DFT results

With DFT (PBE), we obtain for monoclinic ordered CuBr$_{0.5}$Cl$_{0.5}$ (#8) a formation energy referenced to the P63mc phases of CuCl and CuBr of 3.000 meV per atom.